Computed values

transition-state theory on r2SCAN+rVV10 gives the reaction O-H* + Mo(NtBu)2(NMe2)2 → O-Mo(NtBu)2(NMe2)* + HNMe2 (Mo(NtBu)2(NMe2)2 = bis(tert-butylimido)bis(dimethylamido)molybdenum) on OH-terminated a-WO<sub>3</sub> (4.1 OH/nm²) as a model for tungsten native oxide (surface cell area 1.46 nm², p = 10 Pa) (remark: this method missed its lab check on sticking probabilities; an upper limit; no saddle was found; one patch of a glass that a learned potential made) a log10 of the reaction probability per collision (250 °C) of 0.0.
transition-state theory with Eckart tunneling on ωB97M-V//ωB97X-D3(BJ) gives the gas-phase ligand exchange Rh(CH2CHCHCH2)Cp + AlCl3 → Rh(CH2CHCHCH2)Cl + AlCpCl2 (remark: not checked against measurements; in ωB97M-V at 300 °C it's limited by the products' separation, so only an upper bound; overstated, as the saddle lies below the reactants) a log10 of the reaction probability per collision (100 °C, high-pressure limit) of -19.1, a log10 of the reaction probability per collision (200 °C, high-pressure limit) of -14.8, a log10 of the reaction probability per collision (300 °C, high-pressure limit) of -11.9 and a log10 of the reaction probability per collision (400 °C, high-pressure limit) of -10.0.
transition-state theory with Eckart tunneling on ωB97M-V//ωB97X-D3(BJ) predicts that the gas-phase abstraction Ir(acac)(CO)2 + NH2 → Ir(CH3C(O)CHC(CH2)O)(CO)2 + NH3 (acac: acetylacetonate) (remark: not checked against measurements) has a log10 of the reaction probability per collision (100 °C, high-pressure limit) of -7.2, a log10 of the reaction probability per collision (200 °C, high-pressure limit) of -6.7, a log10 of the reaction probability per collision (300 °C, high-pressure limit) of -6.3 and a log10 of the reaction probability per collision (400 °C, high-pressure limit) of -5.9.
transition-state theory on optB88-vdW//r2SCAN+rVV10 gives the reaction O-H* + Ir(acac)3 → O-Ir(acac)2* + Hacac (Ir(acac)3 = tris(acetylacetonato)iridium) at a full inhibitor layer of (dimethylamino)trimethylsilane (bound by SiMe3(NMe2) + H* → SiC3H9* + C2H7N; 2.8 per nm²) on amorphous SiO<sub>2</sub> with 4.1×10¹⁴ OH/cm² (surface cell area 1.45 nm², p = 10 Pa) (remark: not checked against measurements; from a constrained structure, not a true saddle; one patch of a glass that a learned potential made; the slab has a lower form; with estimated vibrations) a log10 of the reaction probability per collision (250 °C) of -43.4.
transition-state theory on r2SCAN+rVV10 predicts that the reaction [C2H3O2]* + Mo(C6H6)2 → [C2H3O2]Mo(C6H6)* + C6H6 at a full inhibitor layer of acetic acid (bound by AcOH + OH* → C2H3O2* + H2O; 5.4 per nm²) on amorphous Al<sub>2</sub>O<sub>3</sub> with 7.2×10¹⁴ OH/cm² (surface cell area 1.11 nm², p = 10 Pa) (remark: not checked against measurements; a structure isn't fully relaxed; from a constrained structure, not a true saddle; one patch of a glass that a learned potential made; the reference layer relaxed to a lower form; the slab has a lower form; with estimated vibrations) has a log10 of the reaction probability per collision (250 °C) of -14.1.
transition-state theory with Eckart tunneling on ωB97M-V//ωB97X-D3(BJ) predicts that the vapor-phase ligand metathesis of SiCl(CH<sub>3</sub>)<sub>3</sub> with BH<sub>3</sub> giving SiH(CH<sub>3</sub>)<sub>3</sub> and BH<sub>2</sub>Cl (remark: not checked against measurements) has a log10 of the reaction probability per collision (100 °C, high-pressure limit) of -11.6, a log10 of the reaction probability per collision (200 °C, high-pressure limit) of -10.1, a log10 of the reaction probability per collision (300 °C, high-pressure limit) of -9.1 and a log10 of the reaction probability per collision (400 °C, high-pressure limit) of -8.3.
transition-state theory with Eckart tunneling on ωB97M-V//ωB97X-D3(BJ) predicts that the gas-phase abstraction Ir(EtCp)(chd) + H → Ir(cyclo[CH2CHCHCHCHCH])(EtCp) + H2 (chd: 1,3-cyclohexadiene) (remark: not checked against measurements) has a log10 of the reaction probability per collision (100 °C, high-pressure limit) of -4.7, a log10 of the reaction probability per collision (200 °C, high-pressure limit) of -4.3, a log10 of the reaction probability per collision (300 °C, high-pressure limit) of -3.9 and a log10 of the reaction probability per collision (400 °C, high-pressure limit) of -3.7.
transition-state theory on rev-vdW-DF2//r2SCAN+rVV10 predicts that the reaction MoO2Cl2 → MoO2Cl* + Cl* at a full inhibitor layer of trimethoxy(phenyl)silane (bound by SiPh(OMe)3 → SiC9H13O3* + ½ H2; 1.3 per nm²), less one molecule per cell, on clean (110) surface of molybdenum (surface cell area 1.54 nm², p = 10 Pa) (remark: not checked against measurements; an upper limit; with estimated vibrations) has a log10 of the reaction probability per collision (400 °C) of 0.0.
transition-state theory with Eckart tunneling on ωB97M-V//ωB97X-D3(BJ) predicts that CuCl + CH<sub>3</sub>OH → CuH(CH<sub>3</sub>O)Cl (gas phase, oxidative addition) (remark: this method missed its lab check on rates; needs a change of spin, so may be far slower; may be far slower at low pressure; the pair may be trapped as a complex; a path in another spin may be far faster) has a log10 of the reaction probability per collision (100 °C, triplet path, high-pressure limit) of -41.9, a log10 of the reaction probability per collision (200 °C, triplet path, high-pressure limit) of -33.8, a log10 of the reaction probability per collision (300 °C, triplet path, high-pressure limit) of -28.5 and a log10 of the reaction probability per collision (400 °C, triplet path, high-pressure limit) of -24.7.
transition-state theory on rev-vdW-DF2//r2SCAN+rVV10 predicts that the reaction Ru(chd)(CO)3 → Ru(chd)(CO)2* + CO* (Ru(chd)(CO)3 = tricarbonyl(1,3-cyclohexadiene)ruthenium) at a full inhibitor layer of acetylacetone (enol) (bound by Hacac → C5H7O2* + ½ H2; 3.4 per nm²) on bare TiN(100) (1.78 nm² cell, gas at 10 Pa) (remark: not checked against measurements; from a constrained structure, not a true saddle; with estimated vibrations) has a log10 of the reaction probability per collision (250 °C) of -36.7.
transition-state theory with Eckart tunneling on ωB97M-V//ωB97X-D3(BJ) predicts that the gas-phase reaction of RhCl(PF3)2 with NH3 giving the oxidative-addition product RhH(NH2)Cl(PF3)2 (remark: this method missed its lab check on rates; may be far slower at low pressure; the pair may be trapped as a complex) has a log10 of the reaction probability per collision (100 °C, high-pressure limit) of -12.5, a log10 of the reaction probability per collision (200 °C, high-pressure limit) of -10.8, a log10 of the reaction probability per collision (300 °C, high-pressure limit) of -9.7 and a log10 of the reaction probability per collision (400 °C, high-pressure limit) of -8.9.
transition-state theory with Eckart tunneling on ωB97M-V//ωB97X-D3(BJ) predicts that the gas-phase abstraction NbCl5 + H → NbCl4 + HCl (remark: not checked against measurements) has a log10 of the reaction probability per collision (100 °C, high-pressure limit) of -3.7, a log10 of the reaction probability per collision (200 °C, high-pressure limit) of -3.3, a log10 of the reaction probability per collision (300 °C, high-pressure limit) of -2.9 and a log10 of the reaction probability per collision (400 °C, high-pressure limit) of -2.7.
transition-state theory with Eckart tunneling on ωB97M-V//ωB97X-D3(BJ) gives the gas-phase reaction Ru(C2H5)Cp(CO) + SiF(OH)(OSiH3)2 → RuH(OSiF(OSiH3)2)(C2H5)Cp(CO) (second reactant: a molecular model of a silanol beside a fluoride; surface modeled: silica) (remark: not checked against measurements) a log10 of the reaction probability per collision (100 °C, high-pressure limit) of -16.7, a log10 of the reaction probability per collision (200 °C, high-pressure limit) of -14.9, a log10 of the reaction probability per collision (300 °C, high-pressure limit) of -13.7 and a log10 of the reaction probability per collision (400 °C, high-pressure limit) of -12.8.
transition-state theory with Eckart tunneling on ωB97M-V//ωB97X-D3(BJ) predicts that SiCl<sub>4</sub> + SiH<sub>4</sub> → SiH<sub>3</sub>SiCl<sub>3</sub> + HCl (silylation, gas phase) (remark: not checked against measurements) has a log10 of the reaction probability per collision (100 °C, high-pressure limit) of -41.5, a log10 of the reaction probability per collision (200 °C, high-pressure limit) of -33.4, a log10 of the reaction probability per collision (300 °C, high-pressure limit) of -28.1 and a log10 of the reaction probability per collision (400 °C, high-pressure limit) of -24.3.
transition-state theory on optB88-vdW//r2SCAN+rVV10 gives the reaction [C4H9S]* + MoO2Cl2 → Cl* + [C4H9S]MoO2Cl at a full inhibitor layer of butanethiol (bound by BuSH + OH* → C4H9S* + H2O; 2.7 per nm²) on amorphous TiO2 with 4.1 OH per nm² (1.46 nm² cell, gas at 10 Pa) (remark: not checked against measurements; no saddle was found; one patch of a glass that a learned potential made; the products lie above the transition state; with estimated vibrations) a log10 of the reaction probability per collision (400 °C) of -0.7.
transition-state theory with Eckart tunneling on ωB97M-V//ωB97X-D3(BJ) gives the vapor-phase conversion of Ga(CH<sub>3</sub>)<sub>3</sub> and OH into Ga(CH<sub>2</sub>)(CH<sub>3</sub>)<sub>2</sub> and H<sub>2</sub>O by an abstraction mechanism (remark: in ωB97M-V at 300 °C it's limited by collisions, so only an upper bound; overstated, as the saddle lies below the reactants) a log10 of the reaction probability per collision (100 °C, high-pressure limit) of 0.0, a log10 of the reaction probability per collision (200 °C, high-pressure limit) of 0.0, a log10 of the reaction probability per collision (300 °C, high-pressure limit) of -0.1 and a log10 of the reaction probability per collision (400 °C, high-pressure limit) of -0.3.